Simulation summary

SiGe (F-43m) with Ga replacing 1.56% of the Ge atoms (3.7×10²⁰ cm⁻³), ordered-alloy model without spin-orbit coupling, periodic arrangement of neutral dopant atoms, undoped bulk r2SCAN cell dimensions by r²SCAN (remark: the same calculation in HSE06 missed its lab check) → hole effective mass from the plasma frequency 0.302 mₑ, bare plasma energy 1.29 eV
SiGe (F-43m) with In replacing 3.7% of the Ge atoms (8.7×10²⁰ cm⁻³), ordered-alloy model without spin-orbit coupling, periodic arrangement of neutral dopant atoms, undoped bulk r2SCAN cell dimensions by LAK on r2SCAN geometries (remark: the same calculation in HSE06 missed its lab check) → hole effective mass from the plasma frequency 0.351 mₑ, bare plasma energy 1.85 eV
SiGe (F-43m) with In replacing 1.56% of the Si atoms (3.7×10²⁰ cm⁻³), ordered-alloy model without spin-orbit coupling, periodic arrangement of neutral dopant atoms, undoped bulk r2SCAN cell dimensions by r²SCAN (remark: the same calculation in HSE06 missed its lab check) → hole effective mass from the plasma frequency 0.319 mₑ, bare plasma energy 1.26 eV
As-doped 2H-WS₂ (P63/mmc) with 1.56% of S sites substituted (5.7×10²⁰ cm⁻³), neutral dopants periodically arranged in the layered bulk, cell fixed to the undoped r2SCAN+rVV10 one, spin-orbit interaction omitted by TASK on r2SCAN+rVV10 geometries (remark: the same calculation in HSE06 missed its lab check) → hole effective mass from the plasma frequency 0.765 mₑ, bare plasma energy 1.02 eV
Nb-doped 2H-MoSe₂ (P63/mmc) with 4.17% of Mo sites substituted (6.7×10²⁰ cm⁻³), neutral dopants periodically arranged in the layered bulk, cell fixed to the undoped r2SCAN+rVV10 one, spin-orbit interaction omitted by r2SCAN on r2SCAN+rVV10 geometries (remark: the same calculation in HSE06 missed its lab check; the sampled k-points may miss some valleys) → hole effective mass from the plasma frequency 1.05 mₑ, bare plasma energy 0.938 eV
Si₃Ge (P-4m2) containing 1.5×10²¹ In atoms/cm³ in place of 4.17% of the Si atoms, ordered alloy, periodic array of neutral dopants, site beside 2 Si and 2 Ge, at the undoped r2SCAN lattice, site symmetry mm2, no spin-orbit coupling by LAK on r2SCAN geometries (remark: the same calculation in HSE06 missed its lab check; another form is close in energy, and other methods may prefer it; the band is ill-defined at some k-points; the mass is rough, as the band is strongly mixed) → hole effective mass from the plasma frequency 0.403 mₑ, bare plasma energy 2.27 eV
3C-SiC (F-43m) with Ga on 1.56% of the Si sites (7.6×10²⁰ cm⁻³), periodic array of neutral dopants, at the undoped r2SCAN lattice, no spin-orbit coupling by LAK on r2SCAN geometries (remark: the same calculation in HSE06 missed its lab check) → hole effective mass from the plasma frequency 0.805 mₑ, bare plasma energy 1.14 eV
SiGe (F-43m) with Al replacing 3.7% of the Si atoms (8.7×10²⁰ cm⁻³), ordered-alloy model without spin-orbit coupling, periodic arrangement of neutral dopant atoms, undoped bulk r2SCAN cell dimensions by HSE06 on r2SCAN geometries (remark: this method missed its lab check) → hole effective mass from the plasma frequency 0.331 mₑ, bare plasma energy 1.90 eV
Si (Fd-3m) with B on 0.463% of the Si sites (2.3×10²⁰ cm⁻³), periodic array of neutral dopants, at the undoped r2SCAN lattice, no spin-orbit coupling by LAK on r2SCAN geometries (remark: the same calculation in HSE06 missed its lab check) → hole effective mass from the plasma frequency 0.351 mₑ, bare plasma energy 0.949 eV
GaN (P63mc) with Zn on 2.78% of the Ga sites (1.2×10²¹ cm⁻³), periodic array of neutral dopants, at the undoped r2SCAN lattice, no spin-orbit coupling by LAK on r2SCAN geometries (remark: the same calculation in HSE06 missed its lab check; the mass is rough, as the band is strongly mixed) → hole effective mass from the plasma frequency 1.55 mₑ, bare plasma energy 1.04 eV
SiGe (F-43m) with Al replacing 3.7% of the Ge atoms (8.7×10²⁰ cm⁻³), ordered-alloy model without spin-orbit coupling, periodic arrangement of neutral dopant atoms, undoped bulk r2SCAN cell dimensions by LAK on r2SCAN geometries (remark: the same calculation in HSE06 missed its lab check) → hole effective mass from the plasma frequency 0.350 mₑ, bare plasma energy 1.85 eV
4H-SiC (P63mc) with B on 0.781% of the Si sites (3.8×10²⁰ cm⁻³), periodic array of neutral dopants, site beside 4 C (hexagonal), at the undoped r2SCAN lattice, site symmetry 3m, no spin-orbit coupling by LAK on r2SCAN geometries (remark: the same calculation in HSE06 missed its lab check; another form is close in energy, and other methods may prefer it) → hole effective mass from the plasma frequency 1.15 mₑ, bare plasma energy 0.672 eV
Si₃Ge (P-4m2) doped with aluminum to 7.5×10²⁰ cm⁻³ (2.08% of the silicon sites), ordered alloy, periodic array of neutral dopants, site beside 2 Si and 2 Ge, at the undoped r2SCAN lattice, site symmetry mm2, no spin-orbit coupling by HSE06 on r2SCAN geometries (remark: this method missed its lab check; another form is close in energy, and other methods may prefer it) → hole effective mass from the plasma frequency 0.350 mₑ, bare plasma energy 1.72 eV
2H-MoSe2 (P63/mmc) with As on 6.25% of the Se sites (2.0×10²¹ cm⁻³), bulk layered crystal, periodic array of neutral dopants, at the undoped r2SCAN+rVV10 lattice, no spin-orbit coupling by r2SCAN on r2SCAN+rVV10 geometries (remark: the same calculation in HSE06 missed its lab check; the sampled k-points may miss some valleys) → hole effective mass from the plasma frequency 1.16 mₑ, bare plasma energy 1.55 eV
N-doped 2H-WS₂ (P63/mmc) with 1.56% of S sites substituted (5.7×10²⁰ cm⁻³), neutral dopants periodically arranged in the layered bulk, cell fixed to the undoped r2SCAN+rVV10 one, spin-orbit interaction omitted by r2SCAN on r2SCAN+rVV10 geometries (remark: the same calculation in HSE06 missed its lab check; the mass is rough, as the band is strongly mixed) → hole effective mass from the plasma frequency 0.923 mₑ, bare plasma energy 0.927 eV
V-doped 2H-WSe₂ (P63/mmc) with 3.12% of W sites substituted (5.0×10²⁰ cm⁻³), neutral dopants periodically arranged in the layered bulk, cell fixed to the undoped r2SCAN+rVV10 one, spin-orbit interaction omitted by TASK on r2SCAN+rVV10 geometries (remark: the same calculation in HSE06 missed its lab check; the sampled k-points may miss some valleys) → hole effective mass from the plasma frequency 0.884 mₑ, bare plasma energy 0.887 eV
SiGe (F-43m) with In replacing 3.12% of the Ge atoms (7.3×10²⁰ cm⁻³), ordered-alloy model without spin-orbit coupling, periodic arrangement of neutral dopant atoms, undoped bulk r2SCAN cell dimensions by r²SCAN (remark: the same calculation in HSE06 missed its lab check) → hole effective mass from the plasma frequency 0.324 mₑ, bare plasma energy 1.77 eV
SiGe:Al (F-43m, [Al] = 1.5×10²¹ cm⁻³, 6.25% of the Ge sublattice), ordered-alloy model without spin-orbit coupling, periodic arrangement of neutral dopant atoms, undoped bulk r2SCAN cell dimensions by LAK on r2SCAN geometries (remark: the same calculation in HSE06 missed its lab check) → hole effective mass from the plasma frequency 0.371 mₑ, bare plasma energy 2.33 eV
3C-SiC (F-43m) with Al on 3.12% of the Si sites (1.5×10²¹ cm⁻³), periodic array of neutral dopants, at the undoped r2SCAN lattice, no spin-orbit coupling by HSE06 on r2SCAN geometries (remark: this method missed its lab check) → hole effective mass from the plasma frequency 0.712 mₑ, bare plasma energy 1.71 eV
SiGe (F-43m) with Ga replacing 3.12% of the Si atoms (7.3×10²⁰ cm⁻³), ordered-alloy model without spin-orbit coupling, periodic arrangement of neutral dopant atoms, undoped bulk r2SCAN cell dimensions by TASK on r2SCAN geometries (remark: the same calculation in HSE06 missed its lab check) → hole effective mass from the plasma frequency 0.294 mₑ, bare plasma energy 1.85 eV
Nb-doped 2H-WS₂ (P63/mmc) with 4.17% of W sites substituted (7.7×10²⁰ cm⁻³), neutral dopants periodically arranged in the layered bulk, cell fixed to the undoped r2SCAN+rVV10 one, spin-orbit interaction omitted by HSE06 on r2SCAN+rVV10 geometries (remark: this method missed its lab check) → hole effective mass from the plasma frequency 0.728 mₑ, bare plasma energy 1.20 eV
3C-SiC (F-43m) with B on 6.25% of the C sites (3.0×10²¹ cm⁻³), periodic array of neutral dopants, at the undoped r2SCAN lattice, no spin-orbit coupling by HSE06 on r2SCAN geometries (remark: this method missed its lab check; the mass is rough, as the band is strongly mixed) → hole effective mass from the plasma frequency 0.682 mₑ, bare plasma energy 2.47 eV
Si₃Ge (P-4m2) containing 1.5×10²¹ B atoms/cm³ in place of 12.5% of the Ge atoms, ordered-alloy model without spin-orbit coupling, periodic arrangement of neutral dopant atoms, undoped bulk r2SCAN cell dimensions by r²SCAN (remark: the same calculation in HSE06 missed its lab check) → hole effective mass from the plasma frequency 0.377 mₑ, bare plasma energy 2.35 eV
Al-doped Si (Fd-3m, 2.3×10²⁰ cm⁻³, 0.463 at.% substitutional Al), periodically repeated neutral dopants, lattice constants fixed at the undoped r2SCAN values, no SOC by r²SCAN (remark: the same calculation in HSE06 missed its lab check) → hole effective mass from the plasma frequency 0.345 mₑ, bare plasma energy 0.958 eV